First-principles data

glassy As2Se3, reaction Se-Se + HF → Se-F + H-Se of one molecule with one Se-Se bond, single bond picked as typical, 2.33 Å, attacked Se with Se/As neighbour counts 1/1, leaving Se with Se/As counts 1/1, angle 103° to the bond
functional: rev-vdW-DF2 on r2SCAN+rVV10 geometries
remark: not checked against measurements; a learned potential made the glass
energy of the pre-reaction complex relative to the gas-phase molecule and the bare glass: -0.43 eV

hydrogenated amorphous silicon carbide (SiC:H) with 42% H (modelled as Si40C44H60), reaction Si-CH3 + H2S → Si-SH + CH4 of one molecule with one Si-CH3 bond, at one 1.87 Å bond picked for a low transition state, with the attacked Si bonded to 1 H and 3 C, and the leaving C to 3 H and 1 Si at angles of 107°, 112° and 114° to the bond
functional: rev-vdW-DF2 on r2SCAN+rVV10 geometries
remark: not checked against measurements; the glass is a bond-switching model
energy of the pre-reaction complex relative to the gas-phase molecule and the bare glass: 0.00 eV

SiBCN (amorphous, 8 at% H, model formula Si28B24N54C8H10), reaction B-N + HBr → B-Br + H-N of one molecule with one B-N bond, one 1.47 Å bond screened for low product energy, nearest neighbours 3 N for the attacked B and 3 B for the leaving N, whose remaining bonds lie 96° and 118° from this one
functional: r2SCAN+rVV10
remark: not checked against measurements; the glass is a bond-switching model; this glass's gap and easiest reactions may be those of defects
energy of the pre-reaction complex relative to the gas-phase molecule and the bare glass: -0.39 eV

borosilicate glass with four B to 15 Si (modelled as Si30B8O72), reaction Si-O + NH3 → Si-NH2 + H-O of one molecule with one Si-O bond, at one 1.61 Å bond picked as typical, with the attacked Si bonded to 4 O, and the leaving O to 2 Si at an angle of 144° to the bond
functional: r2SCAN on r2SCAN+rVV10 geometries
remark: not checked against measurements; the glass is a bond-switching model
energy of the pre-reaction complex relative to the gas-phase molecule and the bare glass: -0.20 eV

hydrogenated a-Si containing 10 atomic percent hydrogen (represented by H12Si108), reaction Si-H + CH3OH → Si-OCH3 + H2 of one molecule with one Si-H bond, one 1.5 Å Si–H bond picked for a low transition state, attacked Si bonded to H at 1.50 Å and Si at 2.32, 2.36 and 2.37 Å, leaving H bonded to 1 Si
functional: PBE0-D3(BJ) on r2SCAN+rVV10 geometries
remark: not checked against measurements; a learned potential made the glass; other bonds change too; some cells of the glass have a lower form
energy of the pre-reaction complex relative to the gas-phase molecule and the bare glass: -0.44 eV

silicon-rich amorphous SiN:H network in which H makes up 13% of the atoms (Si52N56H16 cell), reaction Si-H + H2 → Si-H + H2 of one molecule with one Si-H bond, at one 1.5 Å bond picked for a low transition state, with the attacked Si bonded to 1 H, 1 N and 2 Si, and the leaving H to 1 Si
functional: r2SCAN on r2SCAN+rVV10 geometries
remark: not checked against measurements; the glass is a bond-switching model
energy of the pre-reaction complex relative to the gas-phase molecule and the bare glass: 1.49 eV